{"formula": "InGaZnO4 (amorphous, low density, 4.75 g/cm³)", "case": "O atom (bonded to 2 Ga and 1 Zn at 1.81 to 1.99 Å), defect-free, quenched sample 6", "xc": "r2SCAN", "remark": "such values missed their lab check; a learned potential made the glass", "quadrupole coupling C_Q of ¹⁷O [MHz]": 4.87, "field-gradient asymmetry η": 0.66}
{"formula": "SiCl2CH3* dissociation into CH3* and SiCl2* on the Co/Si-terminated CoSi(100) surface", "xc": "rev-vdW-DF2", "remark": "this method missed its lab check", "activation barrier from the adsorbed reactant [eV]": 0.93}
{"formula": "isolated Ne⁰–Cr⁰ atom pair", "case": "lowest electronic state found", "xc": "scalar-relativistic r2SCAN", "highest occupied orbital energy (2.6 Å apart) [eV]": -3.68, "highest occupied orbital energy (2.8 Å apart) [eV]": -3.73}
{"formula": "Mo6 adsorbed on single-layer 1T-PtSe2", "case": "lowest heaped or upright form", "xc": "r2SCAN+rVV10", "shortest Mo-Mo distance within the cluster [Å]": 2.43, "shortest distance to a surface Se atom [Å]": 2.43, "net Bader charge on the cluster [e]": 1.78, "net Hirshfeld spin moment on the cluster [μB]": 0.5, "adhesion energy against the free cluster frozen in this shape (positive if bound) [eV]": 7.55}
{"formula": "gaseous Zr(iPr)(OMe)3", "case": "name: isopropyltrimethoxozirconium", "xc": "r2SCAN-D4//ωB97X-D3(BJ)", "remark": "not checked against measurements; the ion is at best metastable", "adiabatic electron affinity [eV]": -0.27, "anion vertical detachment energy [eV]": 0.72}
{"formula": "Co segregated at the Σ9 (114)[1-10] symmetric tilt grain boundary in fcc Cu", "case": "substituting on the most open Cu site, one solute atom per 1.08 nm²", "xc": "r2SCAN", "remark": "this method missed its lab check", "segregation energy from a substitutional site in bulk Cu (negative if bound) [eV]": -0.01}
{"formula": "gas-phase dissociative electron attachment e⁻ + ZnEt(NHMe) → ZnEt + NHMe⁻", "xc": "ωB97M-V//ωB97X-D3(BJ)", "remark": "not checked against measurements", "thermochemical threshold energy at 0 K [eV]": 2.79}
{"formula": "isolated Ti⁰–Au⁰ atom pair", "case": "lowest electronic state found, relative to the separate atoms", "xc": "scalar-relativistic Hartree-Fock", "remark": "not checked against measurements", "interaction energy (0.3 Å apart) [eV]": 9752.1, "interaction energy (0.35 Å apart) [eV]": 6530.6, "interaction energy (0.4 Å apart) [eV]": 4475.2, "interaction energy (0.45 Å apart) [eV]": 3149.0, "interaction energy (0.5 Å apart) [eV]": 2280.8, "interaction energy (0.6 Å apart) [eV]": 1270.4}
{"formula": "HfRuSi", "sg": "P-62m", "case": "r2SCAN structure", "xc": "PBEsol", "mean Fermi velocity [×10⁵ m/s]": 5.08}
{"formula": "SrAu5", "sg": "P6/mmm", "case": "(11-20) top surface, current along [0001], single crystal with fully diffuse surfaces", "xc": "r2SCAN + a Boltzmann size-effect model", "remark": "not checked against measurements; its bulk resistivity comes from a calculation that missed its lab check", "square-wire resistivity at 295 K (5 nm wide) [μΩ cm]": 21.4, "square-wire resistivity at 295 K (10 nm wide) [μΩ cm]": 14.5, "square-wire resistivity at 295 K (20 nm wide) [μΩ cm]": 11.3}
{"formula": "gaseous SnH3(NEt2)", "case": "name: (diethylamido)trihydridotin", "xc": "ωB97X-D3(BJ)", "largest H-Sn-N angle [degrees]": 111}
{"formula": "Al (aluminum)", "sg": "Fm-3m", "case": "cleavage along a (111) plane doped with Cd at Al sites, 3.63 Cd per nm² or 1 per 4 primitive cells of the plane, neutral cell, cut between atomic planes 2.30 Å apart", "xc": "r2SCAN+rVV10 on r2SCAN geometries", "remark": "not checked against measurements", "relaxed work of separation (both faces together) [J/m²]": 1.835}
{"formula": "gas-phase formation of MoHCl3 and SiCl(CH3)3 from MoCl4 and SiH(CH3)3 via ligand exchange", "xc": "transition-state theory with Eckart tunneling on r2SCAN-D4//ωB97X-D3(BJ)", "remark": "not checked against measurements", "log10 of the rate constant in cm³ molecule⁻¹ s⁻¹ (100 °C, high-pressure limit)": -24.7, "log10 of the rate constant in cm³ molecule⁻¹ s⁻¹ (200 °C, high-pressure limit)": -22.6, "log10 of the rate constant in cm³ molecule⁻¹ s⁻¹ (300 °C, high-pressure limit)": -21.3, "log10 of the rate constant in cm³ molecule⁻¹ s⁻¹ (400 °C, high-pressure limit)": -20.3}
{"formula": "second transition state in the aqueous oxidation of the Ge-Si bond of GeH2(SiH3)-SiH3 (a cluster model of SiGe) by HO2⁻", "case": "6 further explicit waters, etchant at 1 mol/L, multistep oxidation; at this point: Ge-O forms, Ge-Si breaks, O-O breaks and H transfer", "xc": "B3LYP-D4/C-PCM", "Ge-Si distance (bond to the leaving group) [Å]": 2.659, "magnitude of the imaginary frequency [cm-1]": 431, "Ge-O distance (forming bond) [Å]": 2.679, "angle between the forming bond and the bond to the leaving group [degrees]": 38}
{"formula": "pristine W(110)", "case": "reaction Si2Cl6 → SiCl3* + SiCl3*, 1.13 nm² cell", "xc": "r2SCAN+rVV10", "remark": "not checked against measurements", "reaction energy (from the separated reactants to the adsorbed products) [eV]": -4.35}
{"formula": "bare RuAl(110)", "case": "C atom (bonded to H and 2 C, and to Ru of the surface; one of 2 alike) of intact adsorbed thiophene, coverage 1.00 per nm²", "xc": "r2SCAN+rVV10", "remark": "at best metastable, as a reacted form is lower", "bond length C-H [Å]": 1.09, "shortest bond length C-C [Å]": 1.43, "longest bond length C-C [Å]": 1.47, "bond length C-Ru (to the surface) [Å]": 2.17, "height above the adsorbate-free surface's top heavy atom [Å]": 2.1}
{"formula": "wurtzite AlN with Zn on 16.7% of the cation sites and Zr on 16.7% of the cation sites", "case": "(0001) film at +1% biaxial strain, one quasi-random Al32Zn8Zr8N48 cell", "xc": "r2SCAN+rVV10", "mean Bader charge of Al [e]": 2.49, "mean Bader charge of Zn [e]": 1.09, "mean Bader charge of Zr [e]": 2.30, "mean Bader charge of N [e]": -2.23}
{"formula": "the gas-phase dissociative electron attachment e⁻ + WO2I2 → WOI2⁻ + O", "xc": "B2GP-PLYP-D3(BJ)//ωB97X-D3(BJ)", "remark": "not checked against measurements", "thermochemical threshold energy at 0 K [eV]": 5.24}
{"formula": "vacancy-compensated Sc-doped Pca2₁ ZrO2, Sc on 6.25% of cation sites and vacancies on 1.56% of O sites", "case": "(001) film at 0% biaxial strain, one quasi-random Zr30Sc2O63 cell, single domain, axis 1 the long one and 3 along the polarization as counted from fluorite", "xc": "r2SCAN+rVV10", "remark": "not checked against measurements", "elastic constant C44 [GPa]": 81, "elastic constant C55 [GPa]": 82, "elastic constant C66 [GPa]": 115}
{"formula": "gaseous SnFI3", "case": "name: fluorotriiodotin", "xc": "ωB97M-V without VV10//ωB97X-D3(BJ)", "dipole moment [D]": 1.91}
{"formula": "TaReSi", "sg": "P-62m", "case": "r2SCAN structure", "xc": "r2SCAN + SOC + Boltzmann transport with a constant mean free path", "remark": "the same calculation in r2SCAN missed its lab check; the mean Hall coefficient's sign depends on the scattering that is assumed; may not be converged", "apparent carrier density from the size of the mean Hall coefficient at 295 K [×10²² cm⁻³]": 9.47, "Hall mobility at 295 K per nm of mean free path [cm²/(V s)]": 0.364}
{"formula": "a-Si:H (10% H, H12Si108 cell)", "case": "reaction Si-H + H2 → Si-H + H2 of one molecule with one Si-H bond, at one 1.49 Å bond picked for a low transition state, with the attacked Si bonded to 2 H and 2 Si, and the leaving H to 1 Si, at the transition state", "xc": "r2SCAN+rVV10", "remark": "a learned potential made the glass; other bonds change too; the highest of 2 saddles; a higher saddle may lie on the way", "Bader charge of the attacked Si [e]": 0.40, "Bader charge of the leaving H [e]": -0.23, "Bader charge of the molecule's attacking H [e]": -0.64, "Bader charge of the transferred H [e]": 0.10}
{"formula": "gas-phase reaction [GaEt]2 → 2 GaEt", "xc": "a collision-limit estimate on ωB97M(2)//PBE0-D3(BJ)", "remark": "not checked against measurements; at the collision or kT/h limit", "log10 of an upper bound on the high-pressure rate constant in s⁻¹ (200 °C)": 13.0, "log10 of an upper bound on the high-pressure rate constant in s⁻¹ (300 °C)": 13.1, "log10 of an upper bound on the high-pressure rate constant in s⁻¹ (400 °C)": 13.1}
{"formula": "first transition state in the aqueous cleavage of the Si-Si bond of SiH(SiH3)2-SiH3 (a cluster model of silicon) by two HF", "case": "3 further explicit waters, etchant at 1 mol/L, its parts already together, associative path; at this point: Si-F forms and 2 H transfers", "xc": "B3LYP-D4/C-PCM", "Si-Si distance (bond to the leaving group) [Å]": 2.341, "magnitude of the imaginary frequency [cm-1]": 104, "Si-F distance (forming bond) [Å]": 2.078, "angle between the forming bond and the bond to the leaving group [degrees]": 89}
{"formula": "amorphous In-Ga-Zn oxide (In:Ga:Zn = 2:1:3)", "case": "In atom (bonded to 5 O; 3.55 Å from the defect) at an O vacancy (charge 0; the missing O was bonded to 1 In, 1 Ga and 2 Zn; nearest metals Zn at 1.7 Å, In at 1.7 Å, Ga at 2.0 Å, Zn at 2.4 Å and Zn at 3.5 Å)", "xc": "r2SCAN", "remark": "such values missed their lab check, which had only other elements; a learned potential made the glass; it may ionize in a larger cell; includes a lasting rearrangement of the glass; the sign means little, as η is near 1", "quadrupole coupling C_Q of ¹¹⁵In [MHz]": 183, "field-gradient asymmetry η": 0.92}
{"formula": "SiC (silicon carbide)", "sg": "P63mc", "case": "4H polytype, in tension along [0001], other stresses relaxed", "xc": "r2SCAN", "remark": "this method missed its lab check", "ideal tensile strength (first peak of the true stress) [GPa]": 48.3, "ratio of the ideal strength to the Young's modulus": 0.085}
{"formula": "amorphous ternary oxide containing indium and gallium in a mole ratio of 1 to 1", "case": "O atom (bonded to 4 In; 2.68 Å from the defect) at an O vacancy holding two H (charge 0; as two H on metals; the missing O was bonded to 1 In and 2 Ga; nearest metals Ga at 1.8 Å, In at 2.1 Å, Ga at 2.9 Å, Ga at 3.0 Å and Ga at 3.3 Å)", "xc": "r2SCAN", "remark": "not checked against measurements; a learned potential made the glass; includes a lasting rearrangement of the glass; with the core hole its sign may differ", "initial-state O 1s binding-energy shift (relative to its element's mean in the defect-free film) [eV]": -0.35, "initial-state O 1s binding-energy shift (relative to the same atom without the defect) [eV]": -0.14}
{"formula": "monoclinic (P21/c) ZrO2 with Si on 3.12% of the cation sites and uncompensated vacancies on 1.56% of the O sites", "case": "stress-free, one quasi-random Zr31SiO63 cell", "xc": "PBEsol", "remark": "not checked against measurements", "mean static permittivity (at fixed strain)": 20.1, "mean optical permittivity": 5.49, "lowest principal static permittivity (at fixed strain)": 16.7, "middle principal static permittivity (at fixed strain)": 20.7, "highest principal static permittivity (at fixed strain)": 23.0}
{"formula": "unsupported w-ZnO(10-10) film (P6_3mc, 6 cation layers)", "case": "2×1 cell, with 2 × (O replaced by NH) on each face per 34 Å² cell", "xc": "PBEsol on r2SCAN+rVV10 geometries", "remark": "not checked against measurements; unsure, as the film's gap is nearly or fully closed in r2SCAN+rVV10", "surface energy (mean of both faces, relative to the crystal and free NH3 and H2O at 0 K) [J/m2]": 1.35, "energy relative to the bulk wurtzite (P63mc) phase and free NH3 and H2O at 0 K [meV per cation]": 235.5, "energy change from the bare film (per O replaced by NH, taking up NH3 and giving off H2O, negative if favorable) [eV]": 0.365}
{"formula": "an extra Ge atom in amorphous Ru50Ta50", "case": "relaxed from the largest voids, mean over sites", "xc": "r2SCAN", "remark": "a learned potential made the glass", "Bader charge of Ge (at rest) [e]": -0.53, "Bader volume of Ge (at rest) [Å³]": 14.9, "magnetic moment of Ge (at rest) [μB]": 0.0, "distance from Ge to its nearest atom (at rest) [Å]": 2.43}
{"formula": "wurtzite gallium nitride", "sg": "P63mc", "case": "N-site Si, net spin 1 μB at charge 0 and 0 μB at charge -1", "xc": "HISS", "remark": "such barriers missed their lab check, and real ones can be far lower", "classical capture barrier from the configuration-coordinate curves (electron capture at charge 0) [eV]": 0.64, "Marcus capture barrier (electron capture at charge 0) [eV]": 0.76, "Marcus capture barrier (hole capture at charge -1) [eV]": 0.93}
{"formula": "Sc-doped zinc-blende AlN (27.1% of cations replaced)", "case": "stress-free, one quasi-random Al35Sc13N48 cell", "xc": "PBEsol", "lattice constant a [Å]": 4.504}